With HSE06, we obtain for MnCrSeS in Cm, no. 8 a calculated least direct gap of 1.94 eV.

With HSE06, we obtain for In₄Sn₃O₁₂ in P-1, no. 2 a calculated least direct gap of 2.85 eV. Experiment gives In4Sn3O12 (R-3) an optical gap of 3.5 eV (rough estimate from transmission spectrum, degenerate n-type sputtered film, optical transmission).

With r2SCAN, we obtain for Li₂NiO₂ in Immm, no. 71 a calculated least direct gap of 1.69 eV.

With HSE06, we obtain for Li₂BeGeO₄ in Pc, no. 7 a calculated least direct gap of 6.60 eV.

With r2SCAN+U+rVV10, we obtain for Zn₂FeOCl₅ in Amm2, no. 38 a calculated least direct gap of 1.92 eV.

Calculations on CdS₂O₆ in R-3, no. 148 with HSE06 yield a calculated least direct gap of 5.43 eV.

Calculations on Ba₂PI in R-3m, no. 166 with HSE06 yield a calculated least direct gap of 1.91 eV.